Computed values

With r2SCAN meta-GGA, we obtain for Zn$_4$Pd$_4$Mg$_5$ in I4/m, tetragonal a NN Pd–Zn separation of 2.56 angstrom and a NN Mg–Pd separation of 2.60 angstrom. With r2SCAN meta-GGA, we obtain for ordered NaSe$_{0.5}$S$_{0.5}$ in P-6m2, hexagonal a NN S–S separation of 2.16 angstrom, a NN Se–Se separation of 2.44 angstrom, a NN Na–S separation of 2.85 angstrom and a NN Na–Se separation of 2.90 angstrom. With r2SCAN meta-GGA, we obtain for Sn$_4$InSr$_2$ in P2$_1$/m, monoclinic a NN In–Sn separation of 2.99 angstrom, a NN Sn–Sn separation of 2.99 angstrom and a NN Sr–Sn separation of 3.31 angstrom. With r2SCAN+U, we obtain for K$_2$NaCoN$_6$O$_{12}$ in Fm-3, cubic a NN N–O separation of 1.23 angstrom, a NN Co–N separation of 1.95 angstrom, a NN Na–O separation of 2.74 angstrom and a NN K–O separation of 2.95 angstrom. With r2SCAN meta-GGA, we obtain for MgZrCu in I4mm a NN Mg–Cu separation of 2.74 angstrom and a NN Zr–Cu separation of 2.79 angstrom. Calculations on FeMg$_2$TeO$_6$ in P1, triclinic with r2SCAN+U yield a NN Te–O separation of 1.92 angstrom, a NN Fe–O separation of 2.01 angstrom and a NN Mg–O separation of 2.01 angstrom. With r2SCAN meta-GGA, we obtain for IrRhCo$_{14}$ in P4/mmm, tetragonal a NN Co–Co separation of 2.48 angstrom, a NN Co–Ir separation of 2.53 angstrom and a NN Co–Rh separation of 2.53 angstrom. Calculations on Zr2Ag2GeSiAs2 in P-4m2 with r2SCAN meta-GGA yield a NN Ag–Ag separation of 2.66 angstrom, a NN Ge–Si separation of 2.66 angstrom and a NN Zr–As separation of 2.81 angstrom. Calculations on GaV$_5$ in Cmmm, orthorhombic with r2SCAN meta-GGA yield a NN V–V separation of 2.55 angstrom and a NN V–Ga separation of 2.63 angstrom. Calculations on CsKCl2F2 in I4mm with r2SCAN meta-GGA yield a NN Cl–Cl separation of 2.10 angstrom, a NN Cl–F separation of 2.19 angstrom, a NN K–F separation of 2.51 angstrom and a NN Cs–F separation of 2.91 angstrom. Calculations on ordered Nb$_2$Sn$_{0.5}$Ge$_{0.5}$C in P-6m2, hexagonal with r2SCAN meta-GGA yield a NN Nb–C separation of 2.20 angstrom, a NN Nb–Ge separation of 2.72 angstrom and a NN Nb–Sn separation of 2.98 angstrom. Calculations on Al$_3$Cu$_2$PdZrHf$_2$ in Amm2, orthorhombic with r2SCAN meta-GGA yield a NN Cu–Al separation of 2.49 angstrom, a NN Pd–Al separation of 2.58 angstrom, a NN Hf–Pd separation of 2.76 angstrom and a NN Zr–Pd separation of 2.79 angstrom. With r2SCAN meta-GGA, we obtain for Ta2FeB2 in P4/mbm a NN B–B separation of 1.80 angstrom, a NN Fe–B separation of 2.39 angstrom and a NN Ta–B separation of 2.39 angstrom. Calculations on Ni$_5$AsSe$_2$ in I4/mmm, tetragonal with r2SCAN+rVV10 yield a NN Ni–Se separation of 2.32 angstrom, a NN Ni–As separation of 2.48 angstrom and a NN Ni–Ni separation of 2.48 angstrom. Calculations on ZrNaCs$_2$Cl$_6$ in Fm-3m, cubic with r2SCAN+rVV10 yield a NN Zr–Cl separation of 2.54 angstrom, a NN Na–Cl separation of 2.71 angstrom and a NN Cs–Cl separation of 3.71 angstrom. With r2SCAN+rVV10, we obtain for MgGeF$_4$ in C2, monoclinic a NN Ge–F separation of 1.86 angstrom and a NN Mg–F separation of 1.89 angstrom. Calculations on GaCuPtIr in F-43m, cubic with r2SCAN meta-GGA yield a NN Ir–Cu separation of 2.60 angstrom, a NN Ir–Ga separation of 2.60 angstrom and a NN Pt–Cu separation of 2.60 angstrom. With r2SCAN meta-GGA, we obtain for Co$_2$Sc$_3$Si$_7$ in Cmmm, orthorhombic a NN Co–Si separation of 2.18 angstrom and a NN Sc–Si separation of 2.74 angstrom. Calculations on AgZr$_5$Ge$_3$ in P6$_3$/mcm, hexagonal with r2SCAN meta-GGA yield a NN Zr–Ge separation of 2.79 angstrom, a NN Zr–Ag separation of 2.85 angstrom and a NN Zr–Zr separation of 2.86 angstrom. With r2SCAN meta-GGA, we obtain for AgNiSr$_2$As$_4$ in Amm2, orthorhombic a NN Ni–As separation of 2.42 angstrom, a NN Ag–As separation of 2.54 angstrom and a NN Sr–As separation of 3.14 angstrom. With r2SCAN meta-GGA, we obtain for Tl$_3$Lu$_5$ in P6$_3$/mcm, hexagonal a NN Lu–Tl separation of 3.06 angstrom. With r2SCAN meta-GGA, we obtain for Al$_7$Zn$_4$Ca$_3$ in C2/m, monoclinic a NN Zn–Al separation of 2.57 angstrom and a NN Ca–Zn separation of 3.07 angstrom. Calculations on Pb$_8$O$_{13}$P$_2$ in C2/m, monoclinic with r2SCAN+rVV10 yield a NN P–O separation of 1.54 angstrom and a NN Pb–O separation of 2.17 angstrom. With r2SCAN meta-GGA, we obtain for Cu4Au2Zn in I4/mmm a NN Au–Zn separation of 2.60 angstrom and a NN Cu–Cu separation of 2.60 angstrom.